[r2SCAN on HSE06 geometries] alpha-alumina in #167, H-Zr pair (Hᵢ–Zr_{Al}), charge -2, spin 1, about C3 symmetry, nucleus: O with 3 Al at 1.79 to 1.88 Å and 1 Zr at 2.15 Å, 2.15 Å from the atom with the most spin, mean of 3 alike: oxygen-17 quadrupole coupling constant (QCC) = 2.61 MHz, integrated spin magnetization in the atom's Voronoi volume = 0.097 electrons
[r2SCAN on HSE06 geometries] monoclinic hafnium oxide in #14, Sr-S pair (Sr_{Hf}–S_{O}), charge +1, spin 1/2, on the O site with 3 Hf at a mean 2.08 Å, about C1 symmetry, nucleus: O with 1 S at 2.03 Å and 3 Hf at 2.15 to 2.21 Å, 2.03 Å from the atom with the most spin (remark: this charge is never the stable one): oxygen-17 quadrupole coupling constant (QCC) = -4.63 MHz, integrated spin magnetization in the atom's Voronoi volume = 0.212 electrons